(11-20) BaSrNCl surface [R3m], 11.8 Å thick film | optB88-vdW (remark: doubtful: it includes the strain energy of another functional's geometry) | surface formation energy: 0.75 J m-2
(100) LaPdGeP surface [P4/nmm], 10.4 Å thick film | PET-OMat-S (machine-learned potential) | surface formation energy: 1.06 J m-2
beta-SeO2 [Pmc21], Cu substituting for Se (site 1 of 2), 1 in 16 | rVV10 (remark: doubtful: the cell's symmetry or starting geometry may have kept it from a lower structure) | total magnetic moment per cell: 3 μB | maximum site-projected spin moment: 0.960 μB
Mg3Ni5O8 [R-3m], Al-on-Ni substitution (Al_Ni) (site 1 of 3), substituted fraction x = 1/10 | r2SCAN+rVV10 (remark: not the ground state) | total magnetic moment per cell: 17 μB | maximum site-projected spin moment: 1.658 μB